Simulation summary

compound & case & method & remark & binding energy (positive if bound) relative to 2 separate atoms of interstitial H 4.1 Å into the amorphous SiO2 (Fermi level at mid-gap of amorphous InGaZnO4) [eV] \\
\hline
an O vacancy with added 2 H near the interface of amorphous SiO2 on amorphous InGaZnO4 & 1.6 Å into the amorphous SiO2 from interface 1 & DFT-HSE06 & one site in one model; the passivant doesn't stay bonded at the defect; binding against interstitial H probably comes from the glass's unlike sites, not an attraction; includes a wider rearrangement of the stack; its depth differs with its charge; not checked against measurements & 1.06 \\